Relaxed structures from a DFT study of Fe on Zn's site at the perfect screw dislocation in ZnSe (F-43m)

They can include metastable forms and reference structures, such as a clean host or a free molecule. Learned potentials proposed many of the starting structures, and made any amorphous part.

The defect in the dipole's cell (FeSe288Zn287, charge -1, net moment 3 μB), relaxed in r2SCAN:
576
Lattice="21.2817 -19.6264 2.0022 20.5827 19.6264 -2.0039 0 0 16.0278" pbc="T T T"
Zn 30.054 10.224 -0.955
Se 13.787 9.343 -0.821
Zn 13.806 6.889 -0.695
Zn 27.732 6.994 -0.715
Se 27.724 9.449 -0.739
Zn 16.104 10.16 -0.659
Se 16.1 12.61 -0.675
Se 20.756 9.393 -0.567
Zn 23.066 10.232 -0.59
Se 23.061 12.689 -0.552
Zn 18.405 13.447 -0.554
Zn 25.374 13.52 -0.631
Se 18.458 6.094 -0.521
Se 25.42 6.172 -0.526
Zn 20.765 6.938 -0.482
Se 18.388 15.897 -0.428
Zn 20.682 16.745 -0.377
Se 23.154 2.871 -0.251
Zn 18.489 3.64 -0.329
Zn 25.453 3.719 -0.31
Se 20.602 19.193 -0.111
Se 20.988 -0.426 0.078
Zn 16.348 0.347 0.062
Zn 23.285 0.428 0.096
Se 14.084 -0.51 0.163
Zn 21.046 -2.874 0.333
Se 27.972 -0.356 0.267
Se 5.659 2.921 0.307
Se 25.711 -3.638 0.433
Zn 35.893 3.576 0.438
Zn 14.106 -2.932 0.54
Zn 30.312 0.384 0.517
Zn 28.036 -2.812 0.55
Zn 7.929 3.8 0.584
Se 33.619 2.708 0.674
Se 7.962 6.227 0.714
Se 30.389 -6.933 0.802
Zn 11.8 -6.174 0.909
Se 11.799 -3.734 0.935
Zn 31.227 6.929 0.912
Zn 32.722 -6.163 1.037
Se 32.725 -3.728 0.985
Se 10.292 9.396 0.952
Se 31.223 9.391 1.013
Zn 10.309 6.944 1.058
Se 9.465 -6.942 1.159
Zn 12.622 10.181 1.153
Se 12.68 2.727 1.32
Se 14.969 6.053 1.343
Se 28.9 6.187 1.264
Zn 26.553 10.268 1.278
Se 26.553 12.725 1.349
Zn 14.928 13.427 1.317
Zn 7.102 -2.856 1.424
Zn 35.022 -2.937 1.402
Zn 28.926 3.733 1.426
Se 17.274 9.348 1.36
Se 24.239 9.437 1.406
Zn 19.584 10.188 1.434
Se 19.579 12.643 1.448
Se 4.773 -3.646 1.531
Zn 14.985 3.586 1.532
Se 21.938 6.138 1.532
Zn 17.281 6.892 1.463
Zn 24.245 6.98 1.471
Zn 21.885 13.483 1.465
Se 21.864 15.938 1.605
Se 19.674 2.832 1.706
Se 26.619 2.899 1.696
Zn 21.971 3.686 1.722
Se 34.975 -0.514 1.752
Se 6.891 -0.377 1.813
Zn 37.242 0.342 1.894
Zn 2.293 0.434 1.902
Zn 19.795 0.39 2.04
Se 17.516 -0.472 2.087
Se 24.452 -0.384 2.133
Zn 12.793 0.289 2.074
Zn 26.764 0.466 2.21
Zn 8.996 0.634 2.245
Se 20.019 -16.796 2.264
Zn 22.306 -15.936 2.256
Zn 4.483 3.745 2.324
Se 22.286 -13.487 2.441
Se 22.218 -3.681 2.356
Zn 17.569 -2.917 2.365
Zn 24.525 -2.83 2.406
Se 37.122 2.776 2.383
Zn 17.622 -12.738 2.509
Zn 24.584 -12.634 2.503
Zn 19.929 -9.434 2.533
Se 19.93 -6.981 2.511
Zn 22.237 -6.132 2.499
Se 15.274 -3.762 2.535
Se 15.319 -13.579 2.63
Se 17.624 -10.28 2.604
Se 24.587 -10.185 2.56
Se 26.897 -6.898 2.613
Zn 15.281 -6.206 2.636
Se 29.208 -3.629 2.608
Se 9.142 3.008 2.612
Zn 26.897 -9.344 2.685
Se 31.467 -0.374 2.747
Zn 12.969 -9.46 2.81
Zn 29.222 -6.077 2.767
Zn 32.369 3.645 2.787
Se 12.966 -7.008 2.883
Zn 31.538 -2.798 2.902
Se 32.409 6.106 2.869
Zn 10.65 -2.853 2.967
Se 33.895 -7 3.07
Se 11.478 6.09 3.11
Zn 30.054 10.23 3.051
Zn 8.3 -6.098 3.2
Se 10.779 -0.453 3.224
Zn 11.527 3.632 3.226
Se 13.788 9.346 3.185
Zn 13.807 6.891 3.313
Zn 27.717 7.016 3.264
Se 27.72 9.467 3.262
Zn 16.106 10.162 3.348
Se 16.1 12.612 3.332
Se 36.202 -3.758 3.412
Se 8.305 -3.632 3.369
Se 30.088 2.902 3.407
Se 20.759 9.391 3.442
Zn 23.069 10.231 3.418
Zn 25.376 13.519 3.378
Se 18.461 6.092 3.489
Se 25.411 6.179 3.473
Zn 20.769 6.936 3.527
Se 23.063 12.688 3.457
Zn 18.406 13.447 3.453
Zn 38.493 -2.918 3.587
Zn 3.584 -2.85 3.568
Se 16.193 2.782 3.59
Se 18.389 15.897 3.579
Zn 20.683 16.744 3.629
Se 23.136 2.876 3.748
Zn 18.491 3.638 3.68
Zn 25.436 3.726 3.667
Zn 33.646 0.324 3.757
Se 38.437 -0.475 3.864
Se 3.463 -0.397 3.872
Zn 40.71 0.388 3.92
Zn 5.719 0.499 3.867
Se 20.603 19.193 3.892
Se 20.944 -0.433 4.072
Zn 16.351 0.346 4.071
Zn 23.224 0.432 4.063
Se 23.484 -16.751 4.239
Se 14.086 -0.51 4.171
Zn 18.826 -15.991 4.301
Zn 21.035 -2.88 4.337
Se 27.929 -0.314 4.269
Se 5.661 2.921 4.314
Se 18.736 -3.729 4.38
Se 25.706 -3.635 4.439
Zn 35.901 3.581 4.435
Se 18.806 -13.537 4.491
Se 25.761 -13.439 4.507
Zn 21.106 -12.686 4.455
Se 21.106 -10.234 4.532
Se 23.412 -6.933 4.514
Zn 18.756 -6.179 4.512
Zn 14.107 -2.931 4.547
Zn 28.018 -2.752 4.543
Zn 16.452 -9.469 4.623
Zn 23.412 -9.384 4.557
Se 16.451 -7.018 4.629
Zn 25.724 -6.084 4.592
Fe 30.181 0.634 4.579
Se 33.608 2.729 4.643
Zn 7.931 3.801 4.591
Zn 14.15 -12.743 4.664
Zn 28.064 -12.598 4.699
Se 28.071 -10.156 4.709
Se 7.963 6.228 4.721
Se 14.139 -10.284 4.786
Se 30.394 -6.931 4.805
Zn 30.405 -9.381 4.921
Zn 11.801 -6.172 4.916
Se 11.799 -3.732 4.942
Zn 31.229 6.938 4.913
Zn 32.721 -6.131 5.026
Se 32.71 -3.692 4.953
Se 10.293 9.4 4.958
Se 31.224 9.399 5.021
Zn 10.311 6.946 5.065
Se 9.465 -6.936 5.167
Zn 12.62 10.194 5.154
Se 12.682 2.728 5.328
Zn 28.876 3.806 5.343
Se 28.883 6.242 5.254
Zn 26.556 10.266 5.291
Zn 14.924 13.439 5.317
Zn 7.104 -2.856 5.432
Zn 35.014 -2.903 5.392
Se 14.97 6.053 5.35
Se 17.275 9.348 5.368
Se 24.241 9.437 5.417
Zn 19.585 10.188 5.441
Se 26.555 12.724 5.36
Se 4.775 -3.646 5.539
Zn 14.987 3.586 5.541
Se 21.942 6.137 5.543
Zn 17.283 6.892 5.471
Zn 24.249 6.981 5.478
Se 19.58 12.643 5.456
Zn 21.886 13.483 5.473
Se 21.864 15.938 5.613
Se 34.971 -0.48 5.714
Se 19.676 2.831 5.718
Se 26.591 2.913 5.682
Zn 21.973 3.684 5.734
Se 6.894 -0.377 5.82
Zn 37.243 0.346 5.882
Zn 2.295 0.434 5.908
Se 17.517 -0.472 6.1
Se 24.323 -0.406 6.12
Zn 12.796 0.289 6.082
Zn 19.796 0.389 6.058
Zn 26.578 0.454 6.095
Se 20.018 -16.798 6.274
Zn 22.305 -15.936 6.264
Zn 8.999 0.634 6.252
Zn 4.483 3.745 6.331
Se 22.286 -13.487 6.448
Se 22.201 -3.693 6.364
Zn 17.568 -2.918 6.375
Zn 24.507 -2.849 6.404
Se 37.114 2.78 6.388
Zn 17.621 -12.739 6.515
Zn 24.585 -12.634 6.51
Zn 19.927 -9.439 6.54
Se 19.924 -6.986 6.518
Zn 22.229 -6.142 6.504
Se 15.274 -3.761 6.543
Se 15.315 -13.577 6.634
Se 17.621 -10.282 6.611
Se 24.588 -10.185 6.567
Se 26.901 -6.895 6.619
Zn 15.282 -6.205 6.643
Se 29.22 -3.626 6.592
Se 9.143 3.009 6.619
Zn 26.899 -9.343 6.691
Se 31.682 -0.413 6.66
Zn 32.419 3.619 6.736
Zn 12.97 -9.455 6.817
Zn 29.228 -6.079 6.769
Se 12.966 -7.005 6.89
Zn 31.545 -2.826 6.923
Se 32.402 6.088 6.867
Zn 10.651 -2.853 6.975
Se 33.889 -6.983 7.065
Se 11.478 6.092 7.116
Zn 30.056 10.229 7.062
Zn 8.301 -6.097 7.209
Se 10.782 -0.452 7.232
Zn 29.668 0.66 7.177
Zn 11.527 3.633 7.233
Se 13.786 9.351 7.186
Se 30.048 3.038 7.348
Zn 13.806 6.895 7.317
Zn 27.723 7.01 7.292
Se 27.723 9.462 7.278
Se 16.096 12.617 7.332
Se 36.195 -3.745 7.402
Se 8.306 -3.631 7.378
Zn 16.104 10.167 7.351
Zn 23.07 10.23 7.428
Zn 25.377 13.516 7.389
Se 18.463 6.092 7.497
Se 25.415 6.183 7.487
Zn 20.771 6.936 7.536
Se 20.76 9.391 7.451
Se 23.063 12.688 7.465
Zn 18.403 13.45 7.457
Zn 3.584 -2.851 7.576
Zn 38.489 -2.912 7.589
Se 16.197 2.782 7.6
Se 18.386 15.901 7.581
Zn 20.681 16.746 7.634
Zn 18.494 3.638 7.692
Zn 25.436 3.732 7.665
Zn 33.721 0.342 7.827
Se 23.142 2.876 7.764
Se 38.437 -0.468 7.859
Se 3.464 -0.398 7.878
Zn 40.711 0.39 7.921
Zn 5.72 0.498 7.874
Se 20.603 19.195 7.896
Se 20.945 -0.432 8.098
Zn 16.355 0.347 8.084
Zn 23.224 0.435 8.112
Se 23.485 -16.752 8.246
Se 14.089 -0.509 8.181
Se 27.77 -0.387 8.162
Zn 18.821 -15.99 8.309
Zn 21.035 -2.88 8.349
Se 5.661 2.92 8.321
Se 18.736 -3.73 8.39
Se 25.699 -3.647 8.441
Zn 35.895 3.583 8.445
Se 18.805 -13.536 8.497
Se 25.761 -13.439 8.514
Zn 21.105 -12.687 8.462
Se 21.104 -10.235 8.54
Se 23.408 -6.937 8.521
Zn 18.754 -6.18 8.52
Zn 28.03 -2.831 8.54
Zn 16.45 -9.471 8.63
Zn 23.411 -9.388 8.564
Se 16.449 -7.02 8.637
Zn 25.72 -6.096 8.599
Zn 14.108 -2.931 8.557
Se 33.593 2.74 8.648
Zn 7.931 3.8 8.598
Zn 14.143 -12.746 8.669
Zn 28.064 -12.597 8.706
Se 28.071 -10.155 8.715
Se 7.963 6.227 8.728
Se 14.136 -10.288 8.792
Se 30.396 -6.929 8.811
Zn 30.405 -9.38 8.927
Zn 11.802 -6.172 8.924
Zn 31.239 6.923 8.926
Zn 32.725 -6.133 9.036
Se 11.8 -3.732 8.951
Se 32.714 -3.695 8.976
Se 10.292 9.399 8.965
Se 31.225 9.385 9.028
Zn 10.31 6.946 9.071
Se 9.466 -6.938 9.176
Zn 12.621 10.189 9.16
Se 12.681 2.728 9.334
Se 28.898 6.205 9.276
Zn 26.559 10.26 9.306
Zn 14.925 13.434 9.324
Zn 7.103 -2.857 9.44
Zn 35.022 -2.907 9.394
Zn 28.88 3.763 9.419
Se 14.969 6.055 9.355
Se 17.272 9.351 9.372
Se 24.243 9.434 9.427
Zn 19.582 10.19 9.447
Se 26.556 12.719 9.37
Se 4.774 -3.648 9.548
Zn 14.986 3.588 9.547
Zn 17.281 6.895 9.476
Zn 24.252 6.979 9.496
Se 19.576 12.645 9.461
Zn 21.883 13.484 9.479
Se 21.945 6.138 9.554
Se 21.86 15.94 9.619
Se 35.009 -0.49 9.748
Se 19.683 2.833 9.731
Se 26.6 2.916 9.696
Se 6.892 -0.378 9.829
Zn 21.982 3.686 9.751
Zn 2.295 0.434 9.913
Zn 37.269 0.352 9.889
Se 17.524 -0.47 10.114
Se 24.408 -0.392 10.138
Zn 12.795 0.289 10.089
Zn 19.804 0.391 10.084
Zn 26.681 0.496 10.146
Se 20.016 -16.796 10.279
Zn 22.304 -15.936 10.27
Zn 8.996 0.633 10.261
Zn 4.483 3.744 10.337
Se 22.215 -3.684 10.371
Zn 17.57 -2.917 10.385
Zn 24.524 -2.842 10.416
Se 37.113 2.783 10.394
Se 22.285 -13.487 10.455
Zn 17.619 -12.737 10.522
Zn 24.585 -12.634 10.517
Zn 19.928 -9.435 10.547
Se 19.928 -6.982 10.525
Zn 22.234 -6.135 10.512
Se 15.313 -13.575 10.64
Se 17.622 -10.28 10.618
Se 24.588 -10.185 10.575
Se 26.903 -6.896 10.626
Se 15.276 -3.762 10.552
Se 29.236 -3.623 10.605
Se 9.142 3.007 10.626
Zn 26.9 -9.344 10.699
Zn 15.282 -6.206 10.651
Se 31.736 -0.456 10.749
Zn 12.97 -9.46 10.825
Zn 29.231 -6.078 10.777
Zn 32.44 3.61 10.786
Se 12.966 -7.009 10.898
Se 32.408 6.079 10.884
Zn 10.651 -2.854 10.982
Zn 31.584 -2.844 10.984
Se 33.89 -6.99 11.074
Se 11.476 6.091 11.123
Zn 30.057 10.22 11.069
Zn 8.301 -6.1 11.218
Se 10.781 -0.454 11.239
Zn 11.525 3.632 11.239
Se 13.785 9.348 11.194
Zn 13.805 6.893 11.323
Zn 27.738 6.986 11.316
Se 27.728 9.442 11.288
Se 16.095 12.615 11.341
Se 36.2 -3.75 11.408
Se 8.306 -3.634 11.386
Se 30.08 2.993 11.412
Zn 16.102 10.165 11.358
Zn 23.067 10.231 11.435
Zn 25.375 13.517 11.394
Se 18.46 6.095 11.502
Se 25.423 6.173 11.5
Zn 20.768 6.938 11.543
Se 20.757 9.393 11.456
Se 23.061 12.688 11.471
Zn 18.401 13.45 11.465
Zn 3.581 -2.85 11.583
Zn 38.492 -2.913 11.596
Se 16.195 2.783 11.605
Se 18.383 15.901 11.591
Zn 20.679 16.747 11.642
Zn 18.492 3.641 11.698
Zn 25.456 3.725 11.707
Zn 29.967 0.613 11.778
Se 23.161 2.871 11.777
Se 38.449 -0.468 11.87
Se 3.459 -0.397 11.886
Zn 33.728 0.307 11.878
Zn 40.72 0.392 11.929
Zn 5.715 0.498 11.882
Se 20.598 19.195 11.91
Se 20.988 -0.425 12.109
Zn 16.353 0.348 12.092
Zn 23.284 0.43 12.135
Se 14.088 -0.51 12.188
Se 27.848 -0.375 12.204
Se 23.485 -16.752 12.251
Zn 18.82 -15.987 12.315
Se 5.66 2.92 12.328
Se 18.745 -3.725 12.397
Zn 21.045 -2.874 12.357
Se 18.805 -13.533 12.504
Se 25.761 -13.44 12.521
Zn 21.105 -12.684 12.469
Se 21.106 -10.232 12.546
Se 23.413 -6.932 12.527
Zn 18.758 -6.176 12.528
Se 25.712 -3.639 12.451
Zn 35.892 3.576 12.46
Zn 16.451 -9.47 12.638
Zn 23.412 -9.384 12.571
Se 16.453 -7.018 12.644
Zn 25.725 -6.091 12.607
Zn 14.107 -2.932 12.564
Zn 28.049 -2.844 12.565
Zn 7.929 3.799 12.605
Zn 14.147 -12.748 12.682
Zn 28.064 -12.599 12.713
Se 28.07 -10.158 12.723
Se 33.604 2.721 12.69
Se 7.962 6.226 12.735
Se 14.137 -10.289 12.8
Se 30.393 -6.933 12.82
Zn 30.403 -9.383 12.935
Zn 11.801 -6.175 12.932
Zn 31.239 6.917 12.943
Se 11.8 -3.735 12.958
Se 32.734 -3.735 13.012
Se 10.291 9.396 12.973
Se 31.226 9.38 13.037
Zn 32.729 -6.167 13.058
Zn 10.309 6.943 13.079
Se 9.466 -6.946 13.182
Zn 12.622 10.177 13.173
Se 12.679 2.727 13.34
Se 28.91 6.171 13.301
Zn 26.557 10.259 13.306
Zn 14.927 13.426 13.338
Zn 7.101 -2.857 13.446
Zn 35.035 -2.933 13.411
Se 14.967 6.054 13.361
Se 17.271 9.35 13.379
Se 24.241 9.433 13.431
Se 26.554 12.718 13.373
Zn 28.935 3.72 13.523
Zn 17.278 6.894 13.482
Zn 24.25 6.977 13.502
Zn 19.581 10.19 13.453
Se 19.576 12.645 13.467
Zn 21.882 13.485 13.485
Se 4.773 -3.648 13.553
Zn 14.983 3.587 13.552
Se 21.943 6.137 13.557
Se 21.861 15.94 13.625
Se 19.682 2.833 13.732
Se 26.63 2.905 13.726
Se 35.037 -0.514 13.767
Se 6.889 -0.379 13.835
Zn 21.981 3.685 13.754
Zn 2.291 0.434 13.923
Zn 37.288 0.355 13.903
Se 17.529 -0.469 14.115
Zn 12.791 0.289 14.094
Zn 19.812 0.391 14.08
Se 24.485 -0.38 14.165
Zn 26.794 0.49 14.236
Se 20.019 -16.794 14.283
Zn 22.305 -15.934 14.276
Zn 8.993 0.633 14.268
Zn 4.482 3.745 14.344
Se 22.226 -3.677 14.378
Zn 17.572 -2.915 14.39
Zn 24.535 -2.831 14.429
Se 37.123 2.782 14.404
Se 22.286 -13.485 14.461
Zn 17.619 -12.737 14.53
Zn 24.585 -12.632 14.523
Se 19.932 -6.979 14.532
Zn 22.239 -6.129 14.519
Se 17.623 -10.279 14.625
Se 24.588 -10.183 14.581
Zn 19.929 -9.433 14.554
Se 26.904 -6.894 14.633
Se 15.277 -3.762 14.558
Se 29.241 -3.619 14.626
Se 9.141 3.007 14.634
Se 15.315 -13.579 14.65
Zn 26.9 -9.342 14.706
Zn 15.282 -6.207 14.658
Zn 12.97 -9.463 14.834
Zn 29.231 -6.071 14.786
Se 31.659 -0.422 14.784
Zn 32.379 3.601 14.848
Se 12.967 -7.011 14.905
Se 32.406 6.072 14.899
Zn 10.649 -2.855 14.988
Zn 31.6 -2.816 14.975
Se 33.894 -7.004 15.094
Se 11.477 6.089 15.131
Zn 8.299 -6.101 15.222
Se 10.777 -0.454 15.245
Zn 11.525 3.631 15.247
Se 36.201 -3.76 15.432
Se 8.305 -3.635 15.391
Se 30.104 2.825 15.482
Zn 38.491 -2.917 15.609
Zn 3.581 -2.849 15.589
Se 16.191 2.783 15.609
Zn 33.733 0.275 15.819
Se 38.435 -0.473 15.896
Se 3.46 -0.396 15.893
Zn 40.708 0.389 15.946
Zn 5.716 0.499 15.888
Se 23.484 -16.751 16.258
Zn 18.826 -15.986 16.321
Se 18.746 -3.726 16.402
Se 18.808 -13.533 16.511
Se 25.76 -13.44 16.528
Zn 21.107 -12.683 16.476
Se 23.413 -6.931 16.535
Zn 18.758 -6.177 16.534
Se 21.106 -10.231 16.553
Zn 16.45 -9.472 16.645
Zn 23.413 -9.382 16.578
Zn 25.726 -6.088 16.613
Zn 14.143 -12.755 16.69
Zn 28.063 -12.599 16.72
Se 28.069 -10.158 16.73
Se 16.453 -7.019 16.651
Se 14.137 -10.293 16.808
Zn 30.402 -9.383 16.942
